Within DFT (r2SCAN), Fe56B24Ta20 metallic glass (remark: a learned potential made the glass) is found to have a harmonic heat capacity (100 K) of 0.163 J/(g K), a harmonic heat capacity (150 K) of 0.225 J/(g K), a harmonic heat capacity (200 K) of 0.263 J/(g K), a harmonic heat capacity (250 K) of 0.288 J/(g K), a harmonic heat capacity (300 K) of 0.304 J/(g K) and a harmonic heat capacity (400 K) of 0.324 J/(g K).